reaction Si2H6* → 2 SiH3* on Si-terminated IrSi(011) (axes b < a < c) precovered with 5.1 F per nm², 1.57 nm² cell | harmonic transition-state theory on optB88-vdW//rev-vdW-DF2 (remark: the same calculation in rev-vdW-DF2 missed its lab check on clean surfaces' barriers; any barrier to entering the layer is left out; only an estimate, as no saddle converged; further bonds break past the saddle) | log10 of the reactive uptake coefficient at 300 °C, excluding site blocking by the layer: -2.8
F on O's site in amorphous In-Ga oxide (In:Ga = 3:1), at an O site originally bonded to In at 2.14 Å, In at 2.19 Å, In at 2.28 Å | HISS (remark: a learned potential made the glass; not checked against measurements; one site in one model) | Fermi level, counted upwards from the conduction band minimum, at which the ion takes two electrons and parts into a neutral O vacancy and a distant ion (charge +1): 0.67 eV
C interstitial near the Al2O3/4H-SiC(0001) interface, 0.7 Å into the amorphous Al2O3 from interface 1, the Si face, (0001), of 4H-SiC against Al2O3, bonded to 1 C + 3 Si at charge +2, bonded to 4 Si at charge -2 | hybrid DFT (HSE06) (remark: one site in one model; a metastable level; includes a wider rearrangement of the stack; the defect moves or rebonds away from this site; its depth differs with its charge; this method missed its lab check; includes rebonding) | vertical +1 → 0 trap level referenced to the VBM of 4H-SiC: 3.17 eV | structural relaxation energy after vertical charging, q = +1 to q = 0: 2.08 eV | vertical 0 → +1 trap level referenced to the VBM of 4H-SiC: -0.21 eV | structural relaxation energy after vertical charging, q = 0 to q = +1: 1.30 eV | mass-weighted distortion ΔQ (+1/0): 20.0 amu^½ Å
amorphous InGaZnO_x (In/Ga/Zn molar ratio 1/3/6), Zn atom (bonded to 4 O; 3.54 Å from the defect) at an O vacancy (charge 0; the missing O was bonded to 4 Zn; nearest metals Zn at 1.6 Å, Zn at 1.8 Å, Zn at 1.9 Å, Zn at 2.6 Å and Ga at 3.5 Å) | HSE06 on r2SCAN geometries (remark: such values missed their lab check; a learned potential made the glass) | ⁶⁷Zn C_Q: 19.5 MHz
a-InZnO (In:Zn = 1:2), Zn atom (bonded to 4 O; 3.52 Å from the defect) at an O vacancy holding one H (charge +1; as H on metal; the missing O was bonded to 4 Zn; nearest metals Zn at 1.8 Å, Zn at 1.8 Å, Zn at 2.0 Å, Zn at 2.4 Å and Zn at 3.1 Å) | LAK on r2SCAN geometries (remark: such values missed their lab check; a learned potential made the glass) | ⁶⁷Zn C_Q: 32.9 MHz
beta-silicon nitride, nearest-neighbor Hf_Si–Mg_Si pair, charge -1, spin 1/2, about Cs symmetry, nucleus: N with 3 Si at 1.75 to 1.77 Å, 2.86 Å from the atom with the most spin, mean of 2 alike | PBEsol on HSE06 geometries | ¹⁴N isotropic hyperfine coupling constant: 4.75 MHz | ¹⁴N dipolar HFCC A_dip (A∥ = A_iso + 2A_dip): 4.92 MHz | quadrupolar coupling constant CQ for nitrogen-14: -1.23 MHz | ∫(ρ↑ − ρ↓) dV over the atom's Voronoi cell: 0.093 electrons
Al2O3 film on the Al0.25Ga0.75N(0001) substrate, O atom (bonded to 3 Al at 1.75 to 1.89 Å; 1.9 Å from the defect's centre; 3.0 Å into the amorphous Al2O3 from the interface at the Ga face (0001) of Al0.25Ga0.75N) at an O vacancy (charge +2; 2.7 Å into the amorphous Al2O3 from the interface at the Ga face (0001) of Al0.25Ga0.75N) in a stack | PBEsol ΔSCF on HSE06 geometries (remark: atoms' shifts narrowly missed their lab check; one small model of the interface; the glass has partly ordered) | ΔBE(O 1s) vs. the interior mean of defect-free amorphous Al2O3: 1.15 eV | O 1s initial-state shift with respect to the average binding energy in the interior of the amorphous Al2O3 without the defect: 1.17 eV | final-state shift ΔEFS(O 1s) vs. the mean line inside a-Al2O3 without the defect: -0.02 eV
near-interface Si vacancy, SiO2 on relaxed (001) Si0.5Ge0.5, 4.9 Å into the Si0.5Ge0.5 from interface 2, at a site bonded to 2 Ge + 2 Si | HISS (remark: one site in one model; one charge is only metastable; not converged with the cell's size; the same calculation in HSE06 missed its lab check) | +1/0 CTL relative to the Si0.5Ge0.5 VBM: -0.04 eV
amorphous InGaZnO_x (In/Ga/Zn molar ratio 1/2/1), Ga atom (bonded to 5 O; to 4 O without the defect; 3.58 Å from the defect) at interstitial H (charge -1; as H on metal; nearest metals Ga at 1.6 Å, In at 2.1 Å, Zn at 2.9 Å, Zn at 3.4 Å and Zn at 3.4 Å) | DFT (r2SCAN) (remark: not checked against measurements; a learned potential made the glass; usually not the lowest form at this charge; includes a lasting rearrangement of the glass; without the cell's charged background, about 0.2 eV higher per unit of positive charge; with the core hole its sign may differ) | Ga 1s binding energy shift without final-state effects, relative to the Ga average in the defect-free film: -0.24 eV | initial-state Ga 1s core-level binding energy shift relative to the same atom in the defect-free structure: -0.40 eV
C(100)-(2×1):F diamond with one F per dimer C, etch step (*C)2(*CF)CF + HF(g) → (*C)2CF2 + *CHF (HF breaking the C-C dimer bond), 1.01 nm² cell | rev-vdW-DF2//r2SCAN+rVV10 (remark: r2SCAN+rVV10 missed its lab check on barriers) | E(TS) − E(adsorbed reactants): 6.03 eV | ETS (relative to separated reactants): 5.95 eV | reverse activation energy: 0.34 eV | overall barrier height (largest energy of any state relative to any preceding state): 6.03 eV
N on O's site near the interface of amorphous Al2O3 on amorphous InGa3Zn2O8, 1.2 Å into the amorphous Al2O3 from interface 1, at a site bonded to 2 Al + 1 Ga | DFT (r2SCAN) (remark: one site in one model; shallow levels aren't counted; a charge that is stable in HSE06 wasn't tried in r2SCAN) | equilibrium trap charge state with EF at Ev of a-InGa3Zn2O8: 1 e | thermodynamically stable charge state for EF at the a-InGa3Zn2O8 CBM: -1 e
Cr/Rh(110) (single adatom) | DFT (PBEsol) (remark: the same calculation in r2SCAN+rVV10 missed its lab check on metal adatoms) | ΔE_ads from the free atom (negative = exothermic): -4.229 eV
decomposition of surface-bound Al(CH3)F to surface-bound Al(CH3) and fluorine adatom on Pt(111) | harmonic transition-state theory on r2SCAN+rVV10//rev-vdW-DF2 (remark: the same calculation in rev-vdW-DF2 missed its lab check on barriers) | 300 °C reverse rate constant per site at unit coverages, log10(k/s⁻¹): 11.2
gas-phase dissociative ionization e⁻ + SnH3(OSiMe3) → SnH2(OSiMe3)⁺ (rearranged) + H + 2 e⁻ | CCSD(T)//ωB97X-D3(BJ) (remark: not checked against measurements) | 0 K thermochemical limit for the reaction: 9.61 eV
decomposition of surface-bound CH2CH to surface-bound CH2C and hydrogen adatom on Ir(100) | rev-vdW-DF2 (remark: this method missed its lab check) | reaction barrier measured from the adsorbed reactant: 0.80 eV
amorphous InGaZnO_x (In/Ga/Zn molar ratio 2/3/1), O atom (bonded to 3 In and 1 Zn; 3.58 Å from the defect) at an O vacancy holding one H (charge -1; as H on metal; the missing O was bonded to 1 In, 1 Ga and 1 Zn; nearest metals In at 1.8 Å, Zn at 2.1 Å, Ga at 2.3 Å, In at 3.2 Å and In at 3.3 Å) | DFT (r2SCAN) (remark: not checked against measurements; a learned potential made the glass; it may ionize in a larger cell; metals trap two of the electrons, and in HSE06 such forms are almost never as stable as charge +1; includes a lasting rearrangement of the glass; without the cell's charged background, about 0.2 eV higher per unit of positive charge; with the core hole its sign may differ) | O 1s binding energy shift without final-state effects, relative to the O average in the defect-free film: 0.08 eV | initial-state O 1s core-level binding energy shift relative to the same atom in the defect-free structure: -0.41 eV